First-principles data

Compound, Symmetry, Theory, Work function Φ [eV]
Y2AgHg(111) slab, #225, r2SCAN meta-GGA, 3.04